Computed values

| Formula | Space group | Case | Method | Remark | Result |
|---|---|---|---|---|---|
| Sc4FeRh3 | I4/mmm | V_Rh^0 center (site 1 of 2), 32 atoms per supercell, pure elements as reference | r2SCAN+SOC | - | defect formation energy 3.17 eV |
| TiCu2Ga(110) surface | Fm-3m | 8.4 Å thick film | HSE06 | doubtful: it includes the strain energy of another functional's geometry | surface energy 1.78 J/m2 |
| Li2PtO3(010) surface | C2/m | 4.5 Å thick film | SevenNet-0+D3(BJ) (machine-learned potential) | - | surface energy 2.34 J/m2 |
| TiMoCN | P-3m1 | Ti_Mo^0 center, calculated in a cell of 32 atoms | r²SCAN | - | mean outward shift of the defect site's first shell of neighbours 0.028 Å; largest shift of a host atom 0.042 Å |
| MnNi6Sb | P-6m2 | Pd_Ni center (site 2 of 2), substitution level 1/18 | PBEsol | not the ground state | substitution energy 0.06 eV |
| CsNaCuP | P21/m | - | LDA | - | volume 26.1 Å³/atom |
| Zr2AgAl(100) surface | I4/mmm | 6.4 Å thick film | mBEEF | - | density of states within about 0.2 eV of the Fermi level 0.941 states/eV per atom |
| KCNS(010) surface | Pbcm | 16.4 Å thick film | PBEsol | - | surface energy 0.18 J/m2 |
| Li5CuO4 | - | film with its surfaces parallel to the (100) planes, around 10 Å in thickness, indices relative to the ordered structure's axes, outermost Li exchanged for K | HISS | - | computed band gap 1.42 eV |
| Ti4AlC2S(11-20) surface | P-6m2 | 7.8 Å thick film | PET-MAD-S 1.6 (machine-learned potential) | - | surface energy 2.44 J/m2 |
| Rh5Te8 | P-3m1 | - | PBEsol | - | density of states within about 0.4 eV of the Fermi level 0.539 states/eV per atom |
| SrRu2Ga5 | C2/m | - | HISS | - | density of states within about 0.4 eV of the Fermi level 0.416 states/eV per atom |